First-principles data

compound & space group & case & expt. & theory & result \\
\hline
monoclinic TaBiCa2O6 & C2/m, monoclinic & - & - & SCAN & calculated minimum direct energy gap 2.786 eV \\
monoclinic S & P21/c, monoclinic & -3.6% biaxial strain in the (100) plane & - & HSE03 & calculated minimum direct energy gap 3.065 eV \\
rock salt TlCl & Fm-3m, cubic & - & TlCl (Pm-3m): smallest direct gap 3.42 eV & GAM & calculated minimum direct energy gap 2.637 eV \\
Al5B2P2As5 & R3m & - & - & r2SCAN & calculated minimum direct energy gap 0.622 eV \\
Ge2SeTe & Pmn21 & - & - & HSE06 & calculated minimum direct energy gap 1.046 eV \\
Cs2AgAuSe2 & P-6m2 & - & - & HSE12 & calculated minimum direct energy gap 0.289 eV \\
monoclinic Sn2CdO2I2 & C2/m, monoclinic & on the lattice of CdSn2O2Br2 & - & DD-r2SCANH & calculated minimum direct energy gap 2.497 eV \\
beta-TeO3 & - & -0.8% uniaxial strain along [0001] & - & HSE06 & calculated minimum direct energy gap 3.065 eV; hole effective mass mh* harmonically averaged over directions 3.784 m_0; E_strain 0.522 meV per atom; uniaxial normal stress (compression negative) -1.768 GPa \\